Computed values

Within DFT (PBEsol), a neutral V$_{Mg}$ center in Rh$_{3}$Ti$_{2}$Mg (space group P4/mmm, #123) (24-atom cell) is found to have a density of states within about 0.4 eV of the Fermi level of 0.699 states/eV per atom.

Within DFT (PBEsol), a Cd$_{Pd}$ center (site 1 of 2) in Au$_{3}$Pd$_{4}$Y (space group Pmma, #51) (1 in 16) is found to have a density of states within about 0.4 eV of the Fermi level of 0.347 states/eV per atom.